Calculated properties

Within r2SCAN+rVV10, the Mössbauer signal from 121Sb nuclei in BaSbS₂F in #2 is found to have a mean isomer shift against InSb of -3.80 mm/s. The 121Sb Mössbauer spectrum of CoSb2O4 in P42/m was studied in r2SCAN meta-GGA, where its mean isomer shift against InSb equals -2.66 mm/s. Within r2SCAN meta-GGA, the Mössbauer signal from 121Sb nuclei in ZrMoSb₄ in #8 is found to have a mean isomer shift against InSb of -0.08 mm/s. The Mössbauer signal from 121Sb nuclei in TiAs2-type HfSb₂ was studied in r2SCAN meta-GGA, where its mean isomer shift against InSb equals -0.22 mm/s. Within r2SCAN+rVV10, the Mössbauer signal from 121Sb nuclei in SrSb₃Se₆ in #11 is found to have a mean isomer shift against InSb of -5.76 mm/s. The 121Sb Mössbauer spectrum of La2MgNi3Sb4 in P-4m2 was studied in r2SCAN meta-GGA, where its mean isomer shift against InSb equals 1.26 mm/s. Within r2SCAN+rVV10, the 121Sb Mössbauer spectrum of Sc4MgSb5 in Immm is found to have a mean isomer shift against InSb of 1.02 mm/s. The Mössbauer signal from 121Sb nuclei in CaLa₂Pd₄Sb₃ in #115 was studied in r2SCAN meta-GGA, where its mean isomer shift against InSb equals 1.88 mm/s. The 121Sb Mössbauer spectrum of Ca2Cu4SnSb3 in P-4m2 was studied in r2SCAN meta-GGA, where its mean isomer shift against InSb equals 1.18 mm/s. The 121Sb Mössbauer spectrum of Sr3Pd2Sb4 in C2/m was studied in r2SCAN+rVV10, where its mean isomer shift against InSb equals -0.09 mm/s. The Mössbauer signal from 121Sb nuclei in La₈Sb₃As₃ in #5 was studied in r2SCAN+rVV10, where its mean isomer shift against InSb equals 1.31 mm/s. Within r2SCAN meta-GGA, the Mössbauer signal from 121Sb nuclei in Y₆Zn₂Sb in #71 is found to have a mean isomer shift against InSb of 1.22 mm/s. The Mössbauer signal from 121Sb nuclei in SrCaLaSbO₆ in #2 was studied in r2SCAN meta-GGA, where its mean isomer shift against InSb equals 8.05 mm/s. Within r2SCAN+rVV10, the Mössbauer signal from 121Sb nuclei in Ba₅Sb₃O in #140 is found to have a mean isomer shift against InSb of 0.75 mm/s. The Mössbauer signal from 121Sb nuclei in MgSn₂Sb₂ in #36 was studied in r2SCAN+rVV10, where its mean isomer shift against InSb equals -1.05 mm/s. Within r2SCAN meta-GGA, the Mössbauer signal from 121Sb nuclei in Ca₂NiPt₄Sb₃ in #115 is found to have a mean isomer shift against InSb of 2.07 mm/s. The Mössbauer signal from 121Sb nuclei in LaY₂Sb₃ in #164 was studied in r2SCAN+rVV10, where its mean isomer shift against InSb equals 1.31 mm/s. Within r2SCAN+rVV10, the 121Sb Mössbauer spectrum of K6Na3AlSb4 in P63/mmc is found to have a mean isomer shift against InSb of 1.07 mm/s. The Mössbauer signal from 121Sb nuclei in Sr₂Rh₄SnSb₃ in #115 was studied in r2SCAN meta-GGA, where its mean isomer shift against InSb equals 1.72 mm/s. Within r2SCAN meta-GGA, the Mössbauer signal from 121Sb nuclei in Ca₂Pt₄GeSb₃ in #115 is found to have a mean isomer shift against InSb of 1.61 mm/s. The 121Sb Mössbauer spectrum of Y6Bi2Sb3Te in C2/m was studied in r2SCAN+rVV10, where its mean isomer shift against InSb equals 1.60 mm/s. The Mössbauer signal from 121Sb nuclei in Sr₂LaIn₂Sb₄ in #12 was studied in r2SCAN+rVV10, where its mean isomer shift against InSb equals 0.11 mm/s. Within r2SCAN meta-GGA, the Mössbauer signal from 121Sb nuclei in Y₂Rh₁₂Sb₇ in #147 is found to have a mean isomer shift against InSb of 2.63 mm/s. Within r2SCAN+rVV10, the Mössbauer signal from 121Sb nuclei in Cs₄KNaSb₂ in #187 is found to have a mean isomer shift against InSb of 0.84 mm/s. Within r2SCAN+rVV10, the 121Sb Mössbauer spectrum of CsRbPb2Sb2 in P3m1 is found to have a mean isomer shift against InSb of -0.46 mm/s. The Mössbauer signal from 121Sb nuclei in RbKSb₂S₄ in #5 was studied in r2SCAN+rVV10, where its mean isomer shift against InSb equals -3.96 mm/s. Within r2SCAN+rVV10, the 121Sb Mössbauer spectrum of ZnSb2O3Cl2 in Pnma is found to have a mean isomer shift against InSb of -4.05 mm/s. Within r2SCAN+rVV10, the Mössbauer signal from 121Sb nuclei in BaRhSb₂ in #63 is found to have a mean isomer shift against InSb of 0.17 mm/s. Within r2SCAN+rVV10, the Mössbauer signal from 121Sb nuclei in MnSb₄SeS₆ in #12 is found to have a mean isomer shift against InSb of -6.86 mm/s. The 121Sb Mössbauer spectrum of SrCa3La2Sb2O12 in P1 was studied in r2SCAN meta-GGA, where its mean isomer shift against InSb equals 8.21 mm/s. The Mössbauer signal from 121Sb nuclei in Sc₆C₂Sb₃ in #139 was studied in r2SCAN meta-GGA, where its mean isomer shift against InSb equals 1.69 mm/s. Within r2SCAN+rVV10, the Mössbauer signal from 121Sb nuclei in Sb₃As in #166 is found to have a mean isomer shift against InSb of -2.66 mm/s.